Computed values

* amorphous mixed oxide of indium, gallium and zinc in the atomic proportions 5:1:3, O atom (neighbours Ga at 1.83 Å (which has 5 O), In at 2.10 Å (5 O), In at 2.16 Å (4 O); 3.34 Å from the defect) at an O vacancy (charge 0; the missing O was bonded to 3 In and 1 Zn; nearest metals In at 1.7 Å, In at 1.8 Å, In at 2.7 Å, Zn at 2.7 Å and In at 3.6 Å), 1 eV broadening applied, energy calibrant: measured ZnO peak: LAK with a full core hole on r²SCAN geometries (remark: such values missed their lab check; a learned potential made the glass) onset of the O K-edge absorption (where the cross-section reaches 0.25 Mb) 531.63 eV, centroid of the O K-edge absorption (over 528 to 548 eV) 538.43 eV, peak energy of the O K-edge absorption (1st of 3 peaks) 535.3 eV, peak energy of the O K-edge absorption (2nd of 3 peaks) 538.4 eV, peak energy of the O K-edge absorption (3rd of 3 peaks) 544.9 eV
* amorphous mixed oxide of indium, gallium and zinc in the atomic proportions 5:1:6, O atom (neighbours Zn at 1.97 Å (which has 4 O), Zn at 1.97 Å (4 O), In at 2.08 Å (5 O), Zn at 2.19 Å (5 O)), pristine, quenched model 2, 1 eV broadening, energies calibrated against the measured ZnO peak: LAK with a full core hole on r²SCAN geometries (remark: such values missed their lab check; a learned potential made the glass) onset of the O K-edge absorption (where the cross-section reaches 0.25 Mb) 531.51 eV, centroid of the O K-edge absorption (over 528 to 548 eV) 538.47 eV, peak energy of the O K-edge absorption (1st of 4 peaks) 532.9 eV, peak energy of the O K-edge absorption (2nd of 4 peaks) 537.4 eV, peak energy of the O K-edge absorption (3rd of 4 peaks) 542.1 eV, peak energy of the O K-edge absorption (4th of 4 peaks) 546.0 eV
* a-In-Ga-O (cation ratio In:Ga = 1:1), O atom (neighbours Ga at 1.84 Å (which has 4 O), Ga at 1.86 Å (4 O), In at 2.17 Å (5 O)), pristine, quenched model 3, 1 eV broadening, energies calibrated against the measured ZnO peak: r²SCAN with half a core hole (remark: such values missed their lab check; a learned potential made the glass) onset of the O K-edge absorption (where the cross-section reaches 0.25 Mb) 532.42 eV, centroid of the O K-edge absorption (over 528 to 548 eV) 538.97 eV, peak energy of the O K-edge absorption (1st of 2 peaks) 534.8 eV, peak energy of the O K-edge absorption (2nd of 2 peaks) 538.1 eV
* amorphous mixed oxide of indium, gallium and zinc in the atomic proportions 4:1:1, O atom (of a hydroxyl; neighbours Ga at 2.00 Å (which has 6 O), In at 2.18 Å (6 O), In at 2.51 Å (6 O); H at 0.993 Å; 0.99 Å from the defect) at interstitial H (charge +1; as a hydroxyl; nearest metals Ga at 2.4 Å, In at 2.6 Å, In at 2.6 Å, In at 2.9 Å and Ga at 3.2 Å), 1 eV broadening applied, energy calibrant: measured ZnO peak: r²SCAN with half a core hole (remark: such values missed their lab check; a learned potential made the glass) onset of the O K-edge absorption (where the cross-section reaches 0.25 Mb) 533.56 eV, centroid of the O K-edge absorption (over 528 to 548 eV) 540.23 eV, peak energy of the O K-edge absorption (1st of 2 peaks) 536.0 eV, peak energy of the O K-edge absorption (2nd of 2 peaks) 540.6 eV
* amorphous In-Ga-Zn oxide (In:Ga:Zn = 1:1:2), O atom (neighbours Zn at 1.96 Å (which has 4 O), In at 2.05 Å (4 O), In at 2.14 Å (5 O); 2.45 Å from the defect) at an O vacancy (charge +2; the missing O was bonded to 2 In and 1 Ga; nearest metals In at 2.2 Å, Ga at 2.5 Å, In at 2.5 Å, Zn at 3.4 Å and In at 3.9 Å), 1 eV broadening, energy scale calibrated to ZnO's measured peak: LAK with a full core hole on r²SCAN geometries (remark: such values missed their lab check; a learned potential made the glass; includes a lasting rearrangement of the glass) onset of the O K-edge absorption (where the cross-section reaches 0.25 Mb) 530.80 eV, centroid of the O K-edge absorption (over 528 to 548 eV) 537.97 eV, peak energy of the O K-edge absorption (1st of 2 peaks) 532.0 eV, peak energy of the O K-edge absorption (2nd of 2 peaks) 536.4 eV
* amorphous InGaZnO4 generated with a cooling rate of 270 K/ps, O atom (neighbours Ga at 1.84 Å (which has 4 O), Ga at 1.92 Å (4 O), In at 2.24 Å (5 O), In at 2.46 Å (6 O); 3.13 Å from the defect) at an O vacancy (charge +2; the missing O was bonded to 1 In, 1 Ga and 1 Zn; nearest metals Zn at 1.7 Å, In at 2.1 Å, Ga at 2.9 Å, Zn at 3.2 Å and Zn at 3.5 Å), 1 eV broadening applied, energy calibrant: measured ZnO peak: LAK with a full core hole on r²SCAN geometries (remark: such values missed their lab check; a learned potential made the glass; includes a lasting rearrangement of the glass) onset of the O K-edge absorption (where the cross-section reaches 0.25 Mb) 532.29 eV, centroid of the O K-edge absorption (over 528 to 548 eV) 538.64 eV, peak energy of the O K-edge absorption (1st of 4 peaks) 534.5 eV, peak energy of the O K-edge absorption (2nd of 4 peaks) 537.1 eV, peak energy of the O K-edge absorption (3rd of 4 peaks) 540.6 eV, peak energy of the O K-edge absorption (4th of 4 peaks) 545.2 eV
* amorphous mixed oxide of indium, gallium and zinc in the atomic proportions 1:1:4, O atom (neighbours Ga at 1.82 Å (which has 4 O), Zn at 1.96 Å (4 O), Zn at 1.98 Å (4 O)), pristine, quenched model 1, 1 eV broadening, energies calibrated against the measured ZnO peak: r²SCAN with a full core hole (remark: such values missed their lab check; a learned potential made the glass) onset of the O K-edge absorption (where the cross-section reaches 0.25 Mb) 532.19 eV, centroid of the O K-edge absorption (over 528 to 548 eV) 538.41 eV, peak energy of the O K-edge absorption (1st of 3 peaks) 534.5 eV, peak energy of the O K-edge absorption (2nd of 3 peaks) 537.4 eV, peak energy of the O K-edge absorption (3rd of 3 peaks) 543.4 eV
* amorphous mixed oxide of indium, gallium and zinc in the atomic proportions 10:1:1, O atom (neighbours In at 2.11 Å (which has 5 O), In at 2.23 Å (6 O), In at 2.25 Å (5 O), In at 2.42 Å (5 O); 2.62 Å from the defect) at an O vacancy (charge 0; the missing O was bonded to 3 In; nearest metals In at 1.8 Å, In at 1.8 Å, In at 3.0 Å, In at 3.2 Å and In at 3.5 Å), 1 eV broadening applied, energy calibrant: measured ZnO peak: LAK with a full core hole on r²SCAN geometries (remark: such values missed their lab check; a learned potential made the glass) onset of the O K-edge absorption (where the cross-section reaches 0.25 Mb) 531.03 eV, centroid of the O K-edge absorption (over 528 to 548 eV) 537.98 eV, peak energy of the O K-edge absorption (1st of 3 peaks) 533.0 eV, peak energy of the O K-edge absorption (2nd of 3 peaks) 535.7 eV, peak energy of the O K-edge absorption (3rd of 3 peaks) 537.9 eV
* a-In-Ga-O (cation ratio In:Ga = 3:1), O atom (neighbours In at 2.12 Å (which has 5 O), In at 2.15 Å (5 O), In at 2.20 Å (5 O), In at 2.27 Å (6 O)), pristine, quenched model 4, 1 eV broadening, energies calibrated against the measured ZnO peak: r²SCAN with half a core hole (remark: such values missed their lab check; a learned potential made the glass) onset of the O K-edge absorption (where the cross-section reaches 0.25 Mb) 531.62 eV, centroid of the O K-edge absorption (over 528 to 548 eV) 538.33 eV, peak energy of the O K-edge absorption (1st of 3 peaks) 533.2 eV, peak energy of the O K-edge absorption (2nd of 3 peaks) 535.9 eV, peak energy of the O K-edge absorption (3rd of 3 peaks) 538.7 eV
* amorphous mixed oxide of indium, gallium and zinc in the atomic proportions 4:2:3, O atom (neighbours Ga at 1.88 Å (which has 4 O), In at 2.05 Å (5 O), In at 2.06 Å (5 O); 2.43 Å from the defect) at an O vacancy (charge 0; the missing O was bonded to 3 In and 1 Zn; nearest metals Zn at 1.8 Å, In at 2.1 Å, In at 2.6 Å, In at 2.7 Å and Ga at 3.1 Å), 1 eV broadening applied, energy calibrant: measured ZnO peak: r²SCAN with a full core hole (remark: such values missed their lab check; a learned potential made the glass) onset of the O K-edge absorption (where the cross-section reaches 0.25 Mb) 531.40 eV, centroid of the O K-edge absorption (over 528 to 548 eV) 538.56 eV, peak energy of the O K-edge absorption (1st of 5 peaks) 532.8 eV, peak energy of the O K-edge absorption (2nd of 5 peaks) 534.9 eV, peak energy of the O K-edge absorption (3rd of 5 peaks) 537.2 eV, peak energy of the O K-edge absorption (4th of 5 peaks) 539.4 eV
* amorphous mixed oxide of indium, gallium and zinc in the atomic proportions 1:3:6, O atom (neighbours Zn at 1.97 Å (which has 4 O), Zn at 2.00 Å (4 O), In at 2.03 Å (5 O); 2.81 Å from the defect) at an O vacancy (charge 0; the missing O was bonded to 1 In, 2 Ga and 1 Zn; nearest metals Ga at 1.6 Å, Ga at 1.7 Å, Zn at 1.8 Å, In at 2.8 Å and Ga at 3.2 Å), 1 eV broadening applied, energy calibrant: measured ZnO peak: r²SCAN with a full core hole (remark: such values missed their lab check; a learned potential made the glass) onset of the O K-edge absorption (where the cross-section reaches 0.25 Mb) 530.66 eV, centroid of the O K-edge absorption (over 528 to 548 eV) 538.65 eV, peak energy of the O K-edge absorption (1st of 3 peaks) 534.0 eV, peak energy of the O K-edge absorption (2nd of 3 peaks) 538.2 eV, peak energy of the O K-edge absorption (3rd of 3 peaks) 540.6 eV
* amorphous mixed oxide of indium, gallium and zinc in the atomic proportions 2:1:2, O atom (neighbours Ga at 1.82 Å (which has 4 O), Zn at 2.01 Å (4 O), In at 2.08 Å (4 O); 2.77 Å from the defect) at an O vacancy (charge +2; the missing O was bonded to 1 Ga and 3 Zn; nearest metals Ga at 2.1 Å, Zn at 2.2 Å, Zn at 2.3 Å, Zn at 2.7 Å and Zn at 3.2 Å), 1 eV broadening applied, energy calibrant: measured ZnO peak: r²SCAN with half a core hole (remark: such values missed their lab check; a learned potential made the glass; includes a lasting rearrangement of the glass) onset of the O K-edge absorption (where the cross-section reaches 0.25 Mb) 531.17 eV, centroid of the O K-edge absorption (over 528 to 548 eV) 538.72 eV, peak energy of the O K-edge absorption (1st of 3 peaks) 534.2 eV, peak energy of the O K-edge absorption (2nd of 3 peaks) 537.6 eV, peak energy of the O K-edge absorption (3rd of 3 peaks) 543.2 eV
* amorphous mixed oxide of indium, gallium and zinc in the atomic proportions 1:3:2, O atom (neighbours Ga at 1.89 Å (which has 3 O), Zn at 1.98 Å (4 O), Zn at 2.06 Å (5 O), Zn at 2.08 Å (5 O); 2.72 Å from the defect) at an O vacancy (charge 0; the missing O was bonded to 3 Ga; nearest metals Ga at 1.4 Å, Ga at 1.6 Å, Ga at 3.3 Å, Zn at 3.3 Å and Zn at 3.3 Å), 1 eV broadening applied, energy calibrant: measured ZnO peak: r²SCAN with a full core hole (remark: such values missed their lab check; a learned potential made the glass) onset of the O K-edge absorption (where the cross-section reaches 0.25 Mb) 531.76 eV, centroid of the O K-edge absorption (over 528 to 548 eV) 538.77 eV, peak energy of the O K-edge absorption (1st of 3 peaks) 534.7 eV, peak energy of the O K-edge absorption (2nd of 3 peaks) 536.5 eV, peak energy of the O K-edge absorption (3rd of 3 peaks) 538.8 eV
* amorphous mixed oxide of indium, gallium and zinc in the atomic proportions 1:2:1, mean spectrum of 8 random O atoms, pristine, quenched model 3, 1 eV broadening, energies calibrated against the measured ZnO peak: LAK with a full core hole on r²SCAN geometries (remark: such values missed their lab check; a learned potential made the glass) onset of the O K-edge absorption (where the cross-section reaches 0.25 Mb) 532.18 eV, centroid of the O K-edge absorption (over 528 to 548 eV) 538.67 eV, peak energy of the O K-edge absorption (1st of 2 peaks) 534.3 eV, peak energy of the O K-edge absorption (2nd of 2 peaks) 538.0 eV
* non-crystalline Ga2O3, O atom (neighbours Ga at 1.87 Å (which has 4 O), Ga at 1.91 Å (4 O), Ga at 1.94 Å (4 O); 2.06 Å from the defect) at an O vacancy (charge +2; the missing O was bonded to 3 Ga; nearest metals Ga at 1.9 Å, Ga at 2.0 Å, Ga at 2.1 Å, Ga at 2.7 Å and Ga at 2.9 Å), 1 eV broadening applied, energy calibrant: measured ZnO peak: r²SCAN with a full core hole (remark: such values missed their lab check; a learned potential made the glass) onset of the O K-edge absorption (where the cross-section reaches 0.25 Mb) 532.79 eV, centroid of the O K-edge absorption (over 528 to 548 eV) 538.66 eV, peak energy of the O K-edge absorption (1st of 2 peaks) 534.1 eV, peak energy of the O K-edge absorption (2nd of 2 peaks) 537.4 eV
* a-In-Zn-O (cation ratio In:Zn = 1:1), O atom (neighbours Zn at 1.95 Å (which has 5 O), Zn at 2.02 Å (4 O), In at 2.16 Å (4 O), In at 2.17 Å (5 O)), pristine, quenched model 2, 1 eV broadening, energies calibrated against the measured ZnO peak: r²SCAN with half a core hole (remark: such values missed their lab check; a learned potential made the glass) onset of the O K-edge absorption (where the cross-section reaches 0.25 Mb) 531.74 eV, centroid of the O K-edge absorption (over 528 to 548 eV) 538.57 eV, peak energy of the O K-edge absorption (1st of 3 peaks) 533.5 eV, peak energy of the O K-edge absorption (2nd of 3 peaks) 537.9 eV, peak energy of the O K-edge absorption (3rd of 3 peaks) 545.3 eV
* amorphous mixed oxide of indium, gallium and zinc in the atomic proportions 3:1:1, O atom (neighbours Ga at 1.91 Å (which has 5 O), Zn at 1.98 Å (4 O), Zn at 2.06 Å (5 O), In at 2.08 Å (6 O); 3.38 Å from the defect) at an O vacancy (charge 0; the missing O was bonded to 2 In and 1 Zn; nearest metals In at 1.7 Å, Zn at 1.8 Å, In at 1.9 Å, In at 3.3 Å and Zn at 3.3 Å), 1 eV broadening applied, energy calibrant: measured ZnO peak: r²SCAN with a full core hole (remark: such values missed their lab check; a learned potential made the glass; it may ionize in a larger cell; includes a lasting rearrangement of the glass) onset of the O K-edge absorption (where the cross-section reaches 0.25 Mb) 532.50 eV, centroid of the O K-edge absorption (over 528 to 548 eV) 538.71 eV, peak energy of the O K-edge absorption (1st of 2 peaks) 535.6 eV, peak energy of the O K-edge absorption (2nd of 2 peaks) 537.3 eV
* non-crystalline In2O3, O atom (neighbours In at 2.10 Å (which has 5 O), In at 2.25 Å (6 O), In at 2.25 Å (6 O), In at 2.30 Å (6 O)), pristine, quenched model 1, 1 eV broadening, energies calibrated against the measured ZnO peak: LAK with a full core hole on r²SCAN geometries (remark: such values missed their lab check; a learned potential made the glass) onset of the O K-edge absorption (where the cross-section reaches 0.25 Mb) 531.61 eV, centroid of the O K-edge absorption (over 528 to 548 eV) 537.82 eV, peak energy of the O K-edge absorption (1st of 2 peaks) 533.5 eV, peak energy of the O K-edge absorption (2nd of 2 peaks) 537.0 eV
* amorphous In-Ga-Zn oxide (In:Ga:Zn = 2:1:1), O atom (neighbours In at 2.05 Å (which has 5 O), In at 2.14 Å (6 O), In at 2.20 Å (6 O)), defect-free, quenched sample 1, 1 eV broadening, energy scale calibrated to ZnO's measured peak: LAK with a full core hole on r²SCAN geometries (remark: such values missed their lab check; a learned potential made the glass) onset of the O K-edge absorption (where the cross-section reaches 0.25 Mb) 531.21 eV, centroid of the O K-edge absorption (over 528 to 548 eV) 538.23 eV, peak energy of the O K-edge absorption (1st of 3 peaks) 533.2 eV, peak energy of the O K-edge absorption (2nd of 3 peaks) 540.4 eV, peak energy of the O K-edge absorption (3rd of 3 peaks) 545.4 eV
* amorphous mixed oxide of indium, gallium and zinc in the atomic proportions 3:1:2, O atom (neighbours Ga at 1.83 Å (which has 4 O), Ga at 2.02 Å (4 O), Zn at 2.12 Å (4 O), In at 2.14 Å (5 O); 1.69 Å from the defect) at an O vacancy (charge +2; the missing O was bonded to 1 In, 1 Ga and 2 Zn; nearest metals Ga at 1.9 Å, In at 2.4 Å, Zn at 2.4 Å, Zn at 2.9 Å and Zn at 3.0 Å), 1 eV broadening applied, energy calibrant: measured ZnO peak: r²SCAN with a full core hole (remark: such values missed their lab check; a learned potential made the glass; includes a lasting rearrangement of the glass) onset of the O K-edge absorption (where the cross-section reaches 0.25 Mb) 532.68 eV, centroid of the O K-edge absorption (over 528 to 548 eV) 538.94 eV, peak energy of the O K-edge absorption (1st of 3 peaks) 535.5 eV, peak energy of the O K-edge absorption (2nd of 3 peaks) 540.7 eV, peak energy of the O K-edge absorption (3rd of 3 peaks) 547.3 eV
* amorphous mixed oxide of indium, gallium and zinc in the atomic proportions 2:2:1, random O atom, undefected: r²SCAN with half a core hole (remark: such values missed their lab check; a learned potential made the glass) onset of the O K-edge absorption (where the cross-section reaches 0.25 Mb, with 1 eV broadening, calibrated to ZnO's measured peak, mean over 32 sites) 531.82 eV, onset of the O K-edge absorption (where the cross-section reaches 0.25 Mb, with 1 eV broadening, calibrated to ZnO's measured peak, lowest of 32 sites) 530.79 eV, onset of the O K-edge absorption (where the cross-section reaches 0.25 Mb, with 1 eV broadening, calibrated to ZnO's measured peak, highest of 32 sites) 533.44 eV, scatter (1σ) of the onset of the O K-edge absorption (over 32 sites) 0.58 eV, onset of the O K-edge absorption (where the cross-section reaches 0.25 Mb, with 1 eV broadening, calibrated to ZnO's measured peak, mean over the 7 sites where it's bonded to 2 In and 1 Ga) 531.69 eV, onset of the O K-edge absorption (where the cross-section reaches 0.25 Mb, with 1 eV broadening, calibrated to ZnO's measured peak, mean over the 3 sites where it's bonded to 3 In and 1 Zn) 531.64 eV
* amorphous In-Zn oxide (In:Zn = 1:3), O atom (neighbours Zn at 1.88 Å (which has 4 O), Zn at 2.07 Å (5 O), Zn at 2.14 Å (4 O), In at 2.22 Å (5 O)), defect-free, quenched sample 1, 1 eV broadening, energy scale calibrated to ZnO's measured peak: r²SCAN with a full core hole (remark: such values missed their lab check; a learned potential made the glass) onset of the O K-edge absorption (where the cross-section reaches 0.25 Mb) 531.30 eV, centroid of the O K-edge absorption (over 528 to 548 eV) 538.39 eV, peak energy of the O K-edge absorption (1st of 2 peaks) 533.5 eV, peak energy of the O K-edge absorption (2nd of 2 peaks) 541.0 eV